Simulation summary

1. SiClCH3 adsorbed on Ru(0001): r²SCAN+rVV10//rev-vdW-DF2 (remark: the same calculation in rev-vdW-DF2 missed its lab check) formation energy (against CH4(g), SiH4(g), HCl(g) and H2(g)) -2.77 eV